Cu2MgGeTe4 (I-42m, #121) was studied in Boltzmann equation in the hybrid HSE06, where its proportion of κ_lat carried by interband phonon tunnelling at room temperature in HSE06 equals 1.31 %, its highest-to-lowest directional ratio of lattice thermal conductivity κ_l at room temperature obtained by solving the BTE with HSE06 equals 1.22, its lattice thermal conductivity along the least conductive direction at room temperature (BTE, HSE06) equals 4.92 W/mK, its mode-averaged phonon linewidth normalized by frequency at room temperature with the HSE06 hybrid functional equals 1.4 % and its average lattice thermal conductivity at room temperature from the Boltzmann transport equation (HSE06) equals 5.66 W/mK.